ZnHgCdSe$_{3}$ (P3m1, No. 156)
functional: Stillinger-Weber (force field)
volume: 26.0 Å³/atom

CdNaAgSnSe4 (C2), at 2 GPa
functional: HSE06@PBE
theoretical band gap: 1.25 eV

Ti$_{2}$AlLiO$_{6}$ (Pmm2, No. 25)
functional: SevenNet-0 (machine-learned potential)
volume: 13.4 Å³/atom

Ni$_{5}$CoIr$_{2}$Si$_{8}$ (Pm, No. 6), -2% uniaxial strain parallel to [010]
functional: DFT (PBE)
density of states within about 0.4 eV of the Fermi level: 0.331 states/eV per atom
energy relative to the unstrained cell: 0.972 meV/atom
uniaxial stress, positive in tension: -1.456 GPa

Al$_{3}$Ga$_{3}$In$_{2}$N$_{8}$ (Pm, No. 6)
functional: DFT (PBE)
remark: doubtful: the differences between the cells may be largely numerical noise or rounding
hole mass (harmonic mean over directions): 0.580 m_e

Cd$_{6}$S$_{5}$Se (Cm, No. 8), +3% biaxial strain in (001), no Poisson relaxation
functional: RPBE
energy relative to the unstrained cell: 15.23 meV/atom
mean in-plane stress, positive in tension: 2.707 GPa

BaZnOS (Cmcm), -3% uniaxial strain along [100], other dimensions held
functional: DFT (LDA)
energy relative to the unstrained cell: 8.595 meV/atom
uniaxial stress, positive in tension: -5.134 GPa

Sn$_{5}$InY$_{2}$ (I4/mmm, No. 139)
functional: DFT (PBE)
density of states within about 0.2 eV of the Fermi level: 0.504 states/eV per atom
shear modulus (Hill average): 19.23 GPa
Young's modulus (Hill average): 51.89 GPa
elastic constant C11: 89.48 GPa
elastic constant C12: 31.44 GPa
elastic constant C13: 49.90 GPa

brucite-type H$_{2}$CoO$_{2}$
functional: DFT (LDA)
remark: doubtful: the average over energy may be far from the value at the Fermi level itself, and can even change the other way
density of states within about 0.2 eV of the Fermi level: 0.897 states/eV per atom

HfSiO (P4/nmm, No. 129)
functional: DFT (r2SCAN)
remark: doubtful
density of states within about 0.2 eV of the Fermi level: 0.140 states/eV per atom

Mo$_{4}$S$_{7}$Se (Cm, No. 8)
functional: r²SCAN+D3(BJ)
hole mass (harmonic mean over directions): 0.753 m_e

calcite CaCO3 (R-3c), +1.6% biaxial strain in the (0001) plane
functional: r²SCAN+D4
hole mass (harmonic mean over directions): 2.743 m_e
energy relative to the unstrained cell: 2.516 meV/atom
mean in-plane stress, positive in tension: 2.218 GPa